{"compound": "Co8NiRu", "space_group": "P3m1, No. 156", "method": "WC", "mean density of states in a window of roughly ±0.2 eV centred on EF [states/eV per atom]": 0.963, "spin polarization ratio near the Fermi energy [%]": -44.17, "maximum spin magnetic moment on a single atom [μB]": 1.706}
{"compound": "HfSnS2Se2", "space_group": "Pm", "system": "-1% uniaxial strain along [001]", "method": "PET-OMAD-S+D3(BJ) (machine-learned potential)", "volume per atom [A^3/atom]": 22.1}
{"compound": "Br6K2PbSn", "space_group": "P4/mmm, No. 123", "system": "lattice fixed to that of K2PbSnI6", "method": "HSE06@PBE", "theoretical bandgap energy [eV]": 2.29}
{"compound": "Hg2Mg3S4Se", "space_group": "R3m, No. 160", "method": "WC", "hole eff. mass (directional harmonic avg.) [m₀]": 0.227}
{"compound": "MgCu2-type Al2Sc", "method": "GGA-PBE", "mean density of states in a window of roughly ±0.2 eV centred on EF [states/eV per atom]": 0.607}
{"compound": "CoFeMnNi", "space_group": "Pmmm, No. 47", "system": "uniaxial strain ε = +2% along [100]", "method": "GGA-PBEsol", "maximum first-shell bond length around cobalt [Å]": 2.465, "mean ε_trans [%]": -0.657}
{"compound": "BiHf2NaO6", "space_group": "P4/mmm, No. 123", "method": "GGA-PBEsol", "density ρ [g/cm³]": 8.481, "average nearest-neighbor distance ⟨dNN⟩ [Å]": 2.188, "lattice parameter along the a axis [Å]": 4.050, "c [Å]": 8.176, "mean bond length between the Hf site and its 6 nearest neighbours [Å]": 2.043}
{"compound": "AgCl6Cs2Y", "space_group": "Fm-3m, No. 225", "system": "biaxial ε∥ = +1%, (001) plane", "method": "SevenNet-l3i5 (machine-learned potential)", "E_strain [meV per atom]": 0.525, "mean biaxial stress (tension positive) [GPa]": 0.250}